DFT results

[DFT (r2SCAN)] non-crystalline InGaZnO₄ formed by cooling at 270 kelvin per picosecond, O atom (bonded to 1 In, 2 Ga and 1 Zn; to 1 In and 2 Ga without the defect; 3.91 Å from the defect) at an O vacancy holding one H (charge -1; as H on metal; the missing O was bonded to 1 In and 3 Zn; nearest metals In at 1.6 Å, In at 1.8 Å, Zn at 2.0 Å, Zn at 3.6 Å and In at 3.9 Å) (remark: not checked against measurements; a learned potential made the glass; metals trap two of the electrons, and in HSE06 such forms are almost never as stable as charge +1; includes a lasting rearrangement of the glass; without the cell's charged background, about 0.2 eV higher per unit of positive charge; with the core hole its sign may differ): initial-state O 1s core-level binding energy shift relative to the O average in the defect-free film = 0.30 eV, ΔE_B(O 1s, initial state) with respect to the same site in the defect-free cell = -0.03 eV